Calculations on one H2O molecule on free-standing graphene with a four-atom hole (one C and its three neighbours) (at the equilibrium physisorption geometry) with RPBE-D3(0) on r2SCAN+rVV10 geometries yield a net spin moment of 0.00 μB.